Simulation summary

formula, space group, system, experiment, theory, remark, WF [eV]
CrSi(11-20) surface, P63/mmc, 6.2 Å film, CrSi (P213): work function = 3.47 eV (298 K), GGA-PBE, doubtful, 5.03
Hf3S5Te, -, "Bi at the Te position (Bi_Te) in a sheet, 1 in 4", -, GGA-PBE, doubtful, 5.27
Sc5Cl8, C2/m, "2D slab, 1 layer", -, LDA, -, 3.68
InSbSeTe2, R3m, "2D slab, 2 layers", -, r2SCAN+D3(BJ), doubtful, 5.62
Fe(110) surface, Fm-3m, 9.6 Å film, "Fe (phase not stated): work function = 4.5 eV (single crystal, (110) face, stepped surface)", GGA-PBE, doubtful, 4.47
TiNbO4(100) surface, Cmmm, 10.0 Å film, -, r²SCAN, -, 4.78
ordered W0.5Mo0.5Si2(010) surface, P21/m, 6.8 Å film, -, GGA-PBEsol, -, 4.34
NiSi, Pmmn, "(010) surface, 9.8 Å film", NiSi (Pnma): work function = 4.7 eV, GGA-PBEsol, -, 4.98